First-principles data

Calculations on the P21/c monoclinic phase of HfO₂ with Mg dopants on 3.12% of cation sites and Mo co-dopants on 3.12% (stress-free, one quasi-random Hf30MgMoO64 cell) with r²SCAN+rVV10 yield a Bader charge of Mg (average) of 1.77 e, a Bader charge of Hf (average) of 2.72 e, a Bader charge of Mo (average) of 2.85 e and a Bader charge of O (average) of -1.35 e.